Calculated properties

Within LAK on r2SCAN geometries, a Zn atom (bonded to 4 O; 3.83 Å from the defect) at an O vacancy (charge 0; the missing O was bonded to 1 In and 3 Zn; nearest metals In at 1.7 Å, Zn at 1.8 Å, Zn at 2.1 Å, Zn at 2.5 Å and In at 3.3 Å) in amorphous In-Zn oxide (In:Zn = 1:3) (remark: such values missed their lab check; a learned potential made the glass; it may ionize in a larger cell) is found to have a ⁶⁷Zn quadrupole coupling constant (C_Q) of 15.5 MHz.
Within ωB97M-V//ωB97X-D3(BJ), the gas-phase dissociation TeMe(NEt2)⁻ (in loosely held pieces) → TeMe⁻ + NEt2 (remark: not checked against measurements) is found to have a dissociation energy at 0 K of 0.40 eV.
the gas-phase dissociative electron attachment e⁻ + Mn(EtCp)(OH) → Mn(EtCp) + OH⁻ was studied in r2SCAN-D4//ωB97X-D3(BJ) (remark: not checked against measurements), where its thermochemical onset at 0 K equals 2.44 eV.
Within PBEsol on HSE06 geometries, niobium substituting for zirconium next to scandium substituting for zirconium in monoclinic ZrO2 (charge +1, spin 1/2, about C1 symmetry, nucleus: Zr with 7 O at 2.04 to 2.27 Å, 2.18 Å from the atom with the most spin) (remark: a lower, rearranged state exists; the sign means little, as η is near 1) is found to have a quadrupole interaction constant eQV_zz/h for zirconium-91 of 8.70 MHz.
V_O at the 180° (010) domain wall in orthorhombic Pca2_1 HfO2 (with the tetragonal pattern kept and the polar layers in register, at +1% biaxial strain across the polar axis, charge 0, defect at (0.25, 0.75, 0.25) of the non-polar parent's cell, 3-fold O site, one defect per 53 Å² of wall) was studied in r2SCAN on r2SCAN+rVV10 geometries (remark: not checked against measurements), where its trapping energy of the defect at the domain wall, positive if attractive equals 0.072 eV and its abs(ΔE) between the two domains equals 0.000 eV.
Within r2SCAN+rVV10, an O dangling bond (backed by three Hf) near the interface of amorphous HfO2 on monolayer MoS2 (1.4 Å into the amorphous HfO2 from interface 2, total charge 0, reaction: O-H → bare O + H on a nearby anion) (remark: one path at one site in one model; only H's modes are counted; not checked against measurements) is found to have a ΔZPE of the forward barrier for H of -0.117 eV, a forward-barrier shift from zero-point motion with deuterium of -0.083 eV, a zero-point correction to the reverse barrier with hydrogen of -0.129 eV, a zero-point vibrational energy correction to the reverse activation barrier, deuterium isotope of -0.091 eV, a zero-point energy correction to the reaction energy, with hydrogen of 0.012 eV and a ΔE_ZPE (reaction, D) of 0.009 eV.
Within r2SCAN+rVV10, a Br atom (bonded to 4 Cu of the surface) of reacted HBr (split into Br (on Cu) and H (on Cu)) on bare Cu(100) slab (coverage = 0.99/nm2) (remark: other products may be lower) is found to have an adsorbate–surface Br–Cu bond length of 2.57 angstrom and a height relative to the topmost heavy atom of the surface before adsorption of 1.9 angstrom.
A Ga atom (bonded to O and 2 C, and to O of the surface) of intact adsorbed GaMe2(OiPr) on α-cristobalite SiO2(101) with 4.9 single silanols per nm² (coverage 0.61 per nm²) was studied in r2SCAN+rVV10, where its d(Ga–O) equals 1.91 angstrom, its d(Ga–C) equals 1.95 angstrom, its adsorbate–surface Ga–O bond length equals 2.14 angstrom and its height relative to the topmost heavy atom of the surface before adsorption equals 1.7 angstrom.
Within r2SCAN-D4/SMD//B3LYP-D4, Si-Si scission by HF(aq) (Si model cluster: Si(OH)3-SiH(SiH3)2) (3 additional explicit water molecules, 1 M etchant, associative mechanism) (remark: this method missed its lab check) is found to have a Gibbs free energy of the reactant complex relative to the separated reactants at 25 °C of 14.5 kJ mol⁻¹, a ΔG‡(TS1) vs. separated reactants (Si–F formation, 25 °C) of 46.9 kJ mol⁻¹, a G(first intermediate, adduct) − G(separated reactants) at 25 °C of 27.7 kJ mol⁻¹, a free energy of the second transition state (Si–Si bond breaking) with respect to the isolated reactants at 25 °C of 57.3 kJ mol⁻¹, a G(INT2) − G(separated reactants) at 25 °C (bond broken, new group on the center) of 28.0 kJ mol⁻¹ and a Gibbs energy ΔG of the post-reactive complex relative to the reactants at infinite separation (25 °C) of -98.7 kJ mol⁻¹.
Within r2SCAN+rVV10//rev-vdW-DF2, SiH3CH3 adsorbed on (112)-oriented, Si-terminated tetragonal WSi2 after prior adsorption of 12.9 O atoms/nm² (1.24 nm² surface supercell) (remark: the same calculation in rev-vdW-DF2 missed its lab check on clean surfaces; the surface itself rearranges; may include a further rebuilding of the surface) is found to have an adsorption energy, with more negative values meaning stronger binding of -0.64 eV.
Fluorine substituting for nitrogen next to magnesium substituting for gallium in wurtzite GaN (lowest-energy configuration for each charge state) was studied in r2SCAN (remark: not checked against measurements), where its relaxation volume in charge state -1 with the Fermi level at the valence band maximum equals 7.1 Å³, its relaxation volume in charge state -1 with the Fermi level at the conduction band minimum equals 1.4 Å³, its dE_f/dε_∥ ((001) biaxial strain, tension positive, charge state -1, E_F = E_VBM) equals -34 meV/%, its strain derivative of the defect formation energy for uniaxial stress along [100] (tensile strain positive), charge state -1, E_F at the VBM, minimum over defect orientations equals -53 meV/% and its max. dE_f/dε over orientations (uniaxial stress ∥ [100], tensile ε > 0, q = -1, E_F = E_VBM) equals 48 meV/%.
An O atom (bonded to 3 Zr at 2.10 to 2.26 Å and 1 Y at 2.25 Å; bonded to the added Y; 4.5 Å into the monoclinic ZrO2(010) from the electrode's outer plane) at Y on Zr's site (2.9 Å into the monoclinic ZrO2(010) from the electrode's outer plane) in a stack of m-phase ZrO2(010) film between TiN(001) contacts with 5.5 added oxygen atoms per square nanometer was studied in r2SCAN (remark: one small model of the interface), where its Bader charge on O in the ground state equals -1.37 e and its occupancy gain of the atom carrying the core hole (states within about ±1 eV of E_F) equals 0.00.
diffusion of the interstitial O along the Σ3 (112)[1-10] symmetric tilt grain boundary in fluorite CoSi2 was studied in PBEsol (remark: not checked against measurements), where its ΔE_seg (reference: same defect in bulk CoSi2, negative = segregation favored) equals -1.47 eV.
An In atom (bonded to 5 O; 3.84 Å from the defect) at an O vacancy (charge +2; the missing O was bonded to 3 In; nearest metals In at 2.2 Å, In at 2.5 Å, In at 3.1 Å, Ga at 3.5 Å and In at 3.5 Å) in amorphous In-Ga-Zn-O (In:Ga:Zn = 3:1:1) was studied in r2SCAN (remark: not checked against measurements; a learned potential made the glass; without the cell's charged background, about 0.2 eV higher per unit of positive charge; with the core hole its sign may differ), where its initial-state chemical shift of the In 1s binding energy from its mean in the defect-free film equals 0.22 eV and its change in the atom's initial-state In 1s binding energy on introducing the defect equals 0.20 eV.
Within PBE0-D3(BJ)/SMD//B3LYP-D4, aqueous cleavage of the Hf-O bond in Hf(OH)3-OY(OH)2(H2O) (cluster model of doped or mixed HfO2) by HF2⁻ (explicit solvation by 3 further H2O, 1 mol dm⁻³ etchant, mechanism in which the metal first coordinates the new ligand) (remark: this method missed its lab check; includes the metal's uptake of water; the metal may hold too few waters; forms with a further bridge, which can be much lower, were left out) is found to have a Gibbs free energy of the reactant complex relative to the separated reactants at 25 °C of -91.1 kJ mol⁻¹, a ΔG of TS2 vs. separated reactants (Hf–F formation, 25 °C) of -74.5 kJ mol⁻¹ and a second-intermediate free energy referenced to the free reactants (bond not yet broken, entering group other than water bonded to the metal, 25 °C) of -150.6 kJ mol⁻¹.
Ru-doped Σ5 (310)[001] symmetric tilt grain boundary of bcc W (one impurity atom per 0.79 nm²) was studied in r2SCAN (remark: this method missed its lab check), where its segregation energy at the most stable site, relative to a substitutional site in bulk W (negative = favorable segregation) equals -1.04 eV.
Within PBEsol on r2SCAN geometries, beryllium substituting for molybdenum in MoC (molybdenum carbide) (No. 187) (element-rich limits at μ_i = μ_i(pure element) or where a vacancy formation energy reaches zero, other compounds neglected) (remark: not checked against measurements) is found to have a Be impurity formation energy in the Mo-rich limit, referenced to bulk Be of 4.20 eV and a Be impurity formation energy in the C-rich limit, referenced to bulk Be of 3.75 eV.
TiO2 in the rutile structure with Ti partially replaced by Ta and Li (3 and 1, respectively, in 16 formula units) (space group Cm, lowest-energy configuration sampled, fully relaxed at zero pressure, a ≤ b in the parent rutile frame) was studied in r2SCAN+rVV10 (remark: not checked against measurements; the rutile cell can't hold a distortion that may lower it; functionals disagree on how polar it is; undoped rutile TiO2 comes out much too soft; includes local shifts around the defects), where its average a-axis polar displacement of titanium atoms equals 0.009 angstrom, its average b-axis polar displacement of titanium atoms equals 0.009 angstrom and its average Ti polar off-centering along c equals 0.022 angstrom.
Within r2SCAN, an O atom (bonded to 2 In and 1 Ga; 2.90 Å from the defect) at an O vacancy holding one H (charge -1; as H on metal; the missing O was bonded to 1 In and 2 Ga; nearest metals In at 1.8 Å, Ga at 1.8 Å, Ga at 2.4 Å, Zn at 2.8 Å and In at 2.9 Å) in amorphous In-Ga-Zn oxide (In:Ga:Zn = 2:3:1) (remark: not checked against measurements; a learned potential made the glass; metals trap two of the electrons, and in HSE06 such forms are almost never as stable as charge +1; without the cell's charged background, about 0.2 eV higher per unit of positive charge; with the core hole its sign may differ) is found to have an initial-state chemical shift of the O 1s binding energy from its mean in the defect-free film of -0.13 eV and a change in the atom's initial-state O 1s binding energy on introducing the defect of -0.14 eV.
Within HSE06 (relaxed in HSE06), H_i defect in amorphous In-Si oxide, cation ratio In:Si = 5:1 (structure 4, 155 atoms per cell, E_F = E_C, μ = ½E(H2)) (remark: a learned potential made the glass; the activation energy is too high, to judge by measurements on In-Ga-Zn oxides) is found to have an E_f + E_m (lowest formation energy, long-range migration barrier), q = +1 of 0.10 eV.
the vapor-phase conversion of SiF3CH2CH3 and Zn(C2H5)2 into SiF2(CH2CH3)2 and Zn(C2H5)F by exchange of ligands was studied in transition-state theory with Eckart tunneling on PW6B95-D3(BJ)//ωB97X-D3(BJ) (remark: not checked against measurements), where its base-10 logarithm of the limiting high-pressure rate constant k_∞ in cm³ molecule⁻¹ s⁻¹ at 100 °C equals -29.6, its base-10 logarithm of the limiting high-pressure rate constant k_∞ in cm³ molecule⁻¹ s⁻¹ at 200 °C equals -26.7, its base-10 logarithm of the limiting high-pressure rate constant k_∞ in cm³ molecule⁻¹ s⁻¹ at 300 °C equals -24.8 and its base-10 logarithm of the limiting high-pressure rate constant k_∞ in cm³ molecule⁻¹ s⁻¹ at 400 °C equals -23.5.
Within r2SCAN-D4/SMD//B3LYP-D4 with 12 explicit outer waters, the aqueous-phase deprotonation step [Ca(C2O4)(H2O)6] → [Ca(C2O4)(OH)(H2O)5]⁻ + H⁺ (ligand, in any protonation state: oxalate) (remark: the same calculation in ωB97M-V/SMD missed its lab check; the method's mean absolute error on like measurements is 2.6 log units) is found to have a −log K_a at 25 °C of 12.2.
the aqueous cleavage of the Ge-O bond of Ge(GeH3)3-OGeH3 (a cluster model of germanium's native oxide) by H2O2 (keeping its O-O bond) (3 extra explicit H2O, [etchant] = 1 M, direct route, no adduct) was studied in LC-ωPBE-D3(BJ)/SMD//B3LYP-D4 (remark: this method missed its lab check; the change with temperature is unreliable; rough, as its top isn't a saddle), where its log10(k_Eyring/s⁻¹) per bond at 80 °C with 1 mol/L etchant equals -4.8.
Within rev-vdW-DF2 on r2SCAN+rVV10 geometries, the reaction Si-C + H2S → Si-SH + H-C of one molecule with one Si-C bond in CH2-bridged OSG (SiCOH) with CH2 at 25% of the bridging sites (modeled as Si32C16O48H32) (one bond chosen for a low TS, 1.85 Å long, coordination 2 O + 2 C at the attacked Si and 2 H + 2 Si at the leaving C, angles to the bond at that C 106°, 111°, 114°) (remark: not checked against measurements; the glass is a bond-switching model) is found to have a ΔE(free molecule + empty glass → pre-reaction complex) of -0.58 eV.